DFT results

Crystal; Symmetry; Case; Theory; Calculated largest spacing between adjacent energy levels near the Fermi level [eV]; Calculated electronic gap between occupied and empty levels [eV]
monoclinic ordered W0.5Mo0.5STe; Pm, no. 6; neutral W antisite on the Mo site (W(Mo)) (site 1 of 2), 24 atoms/cell; hybrid DFT (HSE06); 1.070; 1.070
trigonal Cd3HgZn2S6; P3m1, no. 156; -; HLE17; 1.760; 1.760